Computed values

## intermetallic Au3CuIn2Sn6 (10-10) surface in P-3m1, trigonal, 11.4 Å film
r²SCAN+D3(BJ) results
E_surf: 0.73 J m⁻²

## intermetallic V4W3Cr (110) surface in P4/mmm, tetragonal, 6.4 Å film
DFT (r2SCAN) results
average nearest-neighbor distance ⟨d_NN⟩: 2.563 Å
film thickness measured between the outermost atomic centers: 4.308 Å
min. internuclear distance: 2.437 Å

## intermetallic Ti3Ru (110) surface in Fm-3m, cubic, 4.4 Å film
BEEF-vdW results
near-Fermi-level density of states (DOS, window half-width ≈ 0.2 eV): 1.483 states/eV per atom
spin polarisation in the vicinity of the Fermi level: 12.39 %
maximum atom-resolved spin moment: 0.934 Bohr magnetons

## Cs3Rb2CuBiSb in R3m
BLYP results
G_H: 5.22 GPa
E_VRH: 13.68 GPa
highest Gamma-point phonon wavenumber of the calculated cell: 186.7 cm-1
VRH Poisson's ratio: 0.311
longitudinal wave velocity of the polycrystalline aggregate: 2.129 km/s
aggregate shear-wave velocity V_S: 1.115 km/s

## intermetallic MgPd3Au3 in P63/m, hexagonal
PET-OMat-S (machine-learned potential) results
remark: without LO-TO splitting
ω_max(Γ): 236 cm-1

## RhNiP (rhodium nickel phosphide) in P4/nmm, tetragonal, Al(Ni), 1 in 8
PBEsol+DMFT results
largest long-lived d-shell local moment in the paramagnetic state: 0.050 Bohr magnetons
max. d-shell μ_inst: 1.205 Bohr magnetons

## intermetallic Sr2PtZn (010) surface in P21/m, monoclinic, 8.8 Å film
DFT (PBEsol) results
electron work function: 2.85 eV

## Ga4In4Se7Te in P1, triclinic, neutral Te(In) (site 4 of 4), 32-atom cell
PBEsol+D3 results
total spin magnetic moment of the cell: 1 Bohr magnetons
maximum atom-resolved spin moment: 0.206 Bohr magnetons

## Ag2Te3 (silver telluride) in Immm, orthorhombic, (010) surface, 13.0 Å film
DFT (r2SCAN) results
remark: doubtful
near-Fermi-level density of states (DOS, window half-width ≈ 0.2 eV): 0.282 states/eV per atom

## NaLiTe (sodium lithium telluride) in Pnma, orthorhombic
hybrid DFT (HSE06) results
formation enthalpy: -1.13 eV atom⁻¹

## intermetallic NbRhAl2, thin (110)-oriented layer, about 8 Å thick (on the ordered crystal's own axes), with Co for the outermost Al
DFT (r2SCAN) results
magnetization M: 0.58 μ_B/atom

## BaOsCoO6 (barium osmium cobalt oxide) in P312, trigonal, neutral H(i), 27-atom cell
hybrid DFT (HSE06) results
calculated maximum gap around the Fermi energy: 1.293 eV
calculated HOMO-LUMO energy gap ΔE_HL: 1.293 eV
total spin magnetic moment of the cell: 4 Bohr magnetons
maximum atom-resolved spin moment: 0.975 Bohr magnetons

## intermetallic Mg4Ag3Ga in P4/mmm, tetragonal, Cd(Ag) (site 2 of 2), 1 in 12
hybrid DFT (HSE06) results
ΔE_sub: 0.32 eV

## L21 AlCo2Ta
MACE-MPA-0 (machine-learned potential) results
volume per atom: 12.9 Å^3/atom

## intermetallic La2HfZrPt2 in C2/c, monoclinic, neutral Pt(Hf), 24-atom cell
DFT (r2SCAN) results
mean outward displacement of first-shell atoms from the defect site: 0.239 Å
maximum host-atom displacement Δr_max: 0.345 Å

## intermetallic YNiIn2 in Cmcm, orthorhombic
hybrid DFT (HSE06) results
calculated energy gap: 0.00 eV

## Nb3Ti3GeSi2 (10-10) surface in P-62m, hexagonal, 11.8 Å film
DFT (r2SCAN) results
E_surf: 2.63 J m⁻²

## BaV2P4O14 in P-1, F substituting for O (site 5 of 7), 1 in 28
DFT (PBEsol) results
cell parameter a: 6.227 Å
lattice constant b: 6.276 Å
length of lattice vector c: 7.924 Å
d_avg (doped site to nearest atom): 1.621 Å
volumetric strain based on volume per atom: 1.575 %

## Sr4PbSe5 (strontium lead selenide) in I4/m, tetragonal, (100) surface, 4.9 Å film
BEEF-vdW results
remark: doubtful: it includes the strain energy of another functional's geometry
E_surf: 0.55 J m⁻²

## K2AuAgO4 (potassium gold silver oxide) in Amm2, orthorhombic, neutral V(O) (site 1 of 2), 32-atom cell
WC results
calculated maximum gap around the Fermi energy: 0.638 eV
calculated HOMO-LUMO energy gap ΔE_HL: 0.638 eV

## Ag5SF4 in I4/m, (110) surface, 11.0 Å film
vdW-DF-cx results
electron work function: 6.92 eV

## intermetallic Sr2Ca3Zn2 in C2/m, monoclinic
PET-MAD-S 1.6 (machine-learned potential) results
G_H: 8.91 GPa
E_VRH: 22.99 GPa
VRH Poisson's ratio: 0.290
longitudinal wave velocity of the polycrystalline aggregate: 3.288 km/s
aggregate shear-wave velocity V_S: 1.789 km/s
Debye characteristic temperature from elastic data: 179.4 K

## Ca2Mg5Y in I4/mmm, (100) surface, 5.3 Å film
hybrid DFT (HSE06) results
near-Fermi-level density of states (DOS, window half-width ≈ 0.2 eV): 0.740 states/eV per atom

## LiCaGaF6 (lithium calcium gallium fluoride) in P312, trigonal, (11-20) surface, 7.6 Å film
DFT (PBEsol) results
calculated energy gap: 5.31 eV